Calculated properties

crystal & symmetry & functional & volume [Å3/atom] \\
\hline
Ti4SiC2As & P-6m2 & PET-OMat-S (machine-learned potential) & 13 \\